Calculated properties

We ran EAM (force field) on MgPd5Al2 [I4/mmm, no. 139] (remark: doubtful: it relaxed to a cell whose proportions differ from the given one's by over 8%) and found that its elastic stiffness coefficient c44 is 53.64 GPa, its Hill-averaged Poisson ratio is 0.377, its speed of sound (longitudinal, polycrystalline) is 4.859 km s⁻¹, its shear sound speed (polycrystalline) is 2.158 km s⁻¹ and its Debye temperature from elastic wave velocities is 289.3 K.
When MnCo3Pd2Ni2 [P-4m2, no. 115] is calculated with PBEsol, the elastic stiffness coefficient c44 is 129.9 GPa, the Hill-averaged Poisson ratio is 0.305, the speed of sound (longitudinal, polycrystalline) is 5.780 km s⁻¹, the shear sound speed (polycrystalline) is 3.062 km s⁻¹ and the Debye temperature from elastic wave velocities is 446.4 K.
When NiCoSi [P4/nmm, no. 129] (constrained to the RuCoSi lattice) is calculated with MACE-MPA-0 (machine-learned potential), the elastic stiffness coefficient c44 is 36.71 GPa and the Hill-averaged Poisson ratio is 0.365.
We ran HSE06 on WPd2Au [R-3m, no. 166] and found that its elastic stiffness coefficient c44 is 48.58 GPa.
When Hf2Re3Fe [R-3m, no. 166] is calculated with SevenNet-l3i5 (machine-learned potential), the elastic stiffness coefficient c44 is 5.85 GPa and the Hill-averaged Poisson ratio is 0.464.
When MnGa2Al6 [P-62m] is calculated with PET-OMat-S (machine-learned potential), the elastic stiffness coefficient c44 is 21.55 GPa, the Hill-averaged Poisson ratio is 0.345, the speed of sound (longitudinal, polycrystalline) is 5.495 km s⁻¹, the shear sound speed (polycrystalline) is 2.676 km s⁻¹ and the Debye temperature from elastic wave velocities is 355.4 K.
We ran EAM (force field) on Mg2ZrAu [I4/mmm, no. 139] (remark: doubtful: it relaxed to a cell whose proportions differ from the given one's by over 8%) and found that its elastic stiffness coefficient c44 is 56.34 GPa, its Hill-averaged Poisson ratio is 0.384, its speed of sound (longitudinal, polycrystalline) is 4.255 km s⁻¹, its shear sound speed (polycrystalline) is 1.845 km s⁻¹ and its Debye temperature from elastic wave velocities is 226.9 K.
When Pt8Cu [I4/mmm, no. 139] is calculated with GFN1-xTB (tight binding), the elastic stiffness coefficient c44 is 12.49 GPa, the Hill-averaged Poisson ratio is 0.458, the speed of sound (longitudinal, polycrystalline) is 3.320 km s⁻¹, the shear sound speed (polycrystalline) is 0.922 km s⁻¹ and the Debye temperature from elastic wave velocities is 122.2 K.
We ran PET-OMat-S (machine-learned potential) on TiPdNi2Ge2 [P4mm, no. 99] and found that its elastic stiffness coefficient c44 is 49.04 GPa, its Hill-averaged Poisson ratio is 0.354, its speed of sound (longitudinal, polycrystalline) is 5.149 km s⁻¹, its shear sound speed (polycrystalline) is 2.446 km s⁻¹ and its Debye temperature from elastic wave velocities is 338.8 K.
When NiPtCu6 [P4/mmm] is calculated with EAM (force field), the elastic stiffness coefficient c44 is 94.45 GPa, the Hill-averaged Poisson ratio is 0.320, the speed of sound (longitudinal, polycrystalline) is 4.515 km s⁻¹, the shear sound speed (polycrystalline) is 2.322 km s⁻¹ and the Debye temperature from elastic wave velocities is 342.0 K.
We ran PET-OMAD-S (machine-learned potential) on Ga4B3N7 [R3m, no. 160] and found that its elastic stiffness coefficient c44 is 116.6 GPa, its Hill-averaged Poisson ratio is 0.290, its empirically predicted hardness HV is 17.11 GPa, its speed of sound (longitudinal, polycrystalline) is 8.412 km s⁻¹, its shear sound speed (polycrystalline) is 4.576 km s⁻¹ and its Debye temperature from elastic wave velocities is 731.4 K.
We ran PET-OMat-S (machine-learned potential) on Pt2Cu2Mn [R-3m, no. 166] (remark: not the ground state) and found that its elastic stiffness coefficient c44 is 56.24 GPa, its Hill-averaged Poisson ratio is 0.312, its speed of sound (longitudinal, polycrystalline) is 4.306 km s⁻¹, its shear sound speed (polycrystalline) is 2.251 km s⁻¹ and its Debye temperature from elastic wave velocities is 311.3 K.
We ran PET-OMat-S (machine-learned potential) on In3Ga2P2Bi3 [R3m] and found that its elastic stiffness coefficient c44 is 14.79 GPa, its Hill-averaged Poisson ratio is 0.331, its speed of sound (longitudinal, polycrystalline) is 3.056 km s⁻¹, its shear sound speed (polycrystalline) is 1.537 km s⁻¹ and its Debye temperature from elastic wave velocities is 161.6 K.
When Co2AlSi [Fm-3m, no. 225] (FM) is calculated with HSEsol, the elastic stiffness coefficient c44 is 133.8 GPa, the maximum site-projected spin moment is 0.884 μ_B, the Hill-averaged Poisson ratio is 0.269, the speed of sound (longitudinal, polycrystalline) is 7.551 km s⁻¹, the shear sound speed (polycrystalline) is 4.244 km s⁻¹ and the Debye temperature from elastic wave velocities is 641.1 K.
When HgSbP [R3m, no. 160] is calculated with vdW-DF-C09, the elastic stiffness coefficient c44 is 18.65 GPa, the Hill-averaged Poisson ratio is 0.336, the speed of sound (longitudinal, polycrystalline) is 2.982 km s⁻¹, the shear sound speed (polycrystalline) is 1.483 km s⁻¹ and the Debye temperature from elastic wave velocities is 171.9 K.
When Sn3Mg2SeTe4 [R3m, no. 160] is calculated with PET-MAD-S 1.6 (machine-learned potential), the elastic stiffness coefficient c44 is 31.85 GPa, the Hill-averaged Poisson ratio is 0.260, the speed of sound (longitudinal, polycrystalline) is 3.650 km s⁻¹, the shear sound speed (polycrystalline) is 2.077 km s⁻¹ and the Debye temperature from elastic wave velocities is 223.7 K.